{"compound": "orthorhombic BeCd3S2Se2", "space_group": "Cmm2, no. 35", "system": "neutral fluorine interstitial (F_i), 32-atom host supercell", "method": "r2SCAN", "max. displacement of host atoms [Å]": 2.037}
{"compound": "cubic ordered InSb0.25P0.75", "space_group": "P-43m, no. 215", "method": "PET-OMat-S (machine-learned potential)", "formation energy from the elements [eV atom⁻¹]": -0.2}
{"compound": "Heusler MnNi2Sb", "space_group": "Fm-3m", "system": "(110) surface, 4.2 Å film", "method": "PBE", "average DOS within approximately ±0.2 eV of the Fermi level [states/eV per atom]": 0.754, "spin polarization around the Fermi energy [%]": -20.63, "largest local magnetic moment (spin contribution) [μB]": 3.720}
{"compound": "monoclinic AlGa2In2As4P", "space_group": "Cm, no. 8", "method": "GFN1-xTB (tight binding)", "GH [GPa]": 24.45, "Young's modulus E in the Hill approximation [GPa]": 65.15, "highest Gamma-point phonon wavenumber of the calculated cell [1/cm]": 366.2}
{"compound": "Mg4InSb", "space_group": "R-3m", "system": "Ge substituting for Sb, 1 in 4", "method": "rSCAN", "average DOS within approximately ±0.4 eV of the Fermi level [states/eV per atom]": 0.181}
{"compound": "SnSi2CGe2", "space_group": "Imm2", "system": "(100) surface, 5.6 Å film", "method": "LDA", "surface energy [J m-2]": 1.3}
{"compound": "Ba3ZrTi2O9", "space_group": "Cmm2", "system": "neutral Ba vacancy (site 2 of 2), 30-atom cell", "method": "RPBE", "remark": "doubtful: the moment doesn't fit the electron count, so bands are partly filled on this k-mesh", "cell spin magnetic moment [μB]": 0.644, "largest local magnetic moment (spin contribution) [μB]": 0.074}
{"compound": "rhombohedral NbTaLiNaO6", "space_group": "R3, no. 146", "system": "potassium substituting for sodium (K_Na), site fraction 1/4", "method": "PBEsol", "remark": "doubtful: it includes the strain energy of another functional's geometry", "energy of substitution [eV]": 0.3}